DFT results

Q: What does HSE06 on r2SCAN geometries give for a Ga atom (bonded to 4 O; 2.66 Å from the defect) at an O vacancy holding two H (charge 0; as two H on metals; the missing O was bonded to 2 In, 1 Ga and 1 Zn; nearest metals Ga at 1.7 Å, Zn at 2.1 Å, In at 2.5 Å, In at 2.8 Å and Ga at 2.9 Å) in low-density non-crystalline InGaZnO4 (mass density 5.53 g/cm³) (remark: such values missed their lab check; a learned potential made the glass)?
A: The C_Q(⁷¹Ga) is 16.5 MHz.

Q: What does HSE06 on r2SCAN geometries give for a Ga atom (bonded to 5 O; 1.96 Å from the defect) at an O vacancy (charge +2; the missing O was bonded to 3 Ga; nearest metals Ga at 2.0 Å, Ga at 2.1 Å, Ga at 2.2 Å, Zn at 2.7 Å and Zn at 3.1 Å) in a-InGaZnO (In:Ga:Zn = 1:2:1) (remark: such values missed their lab check; a learned potential made the glass)?
A: The C_Q(⁷¹Ga) is 20.7 MHz.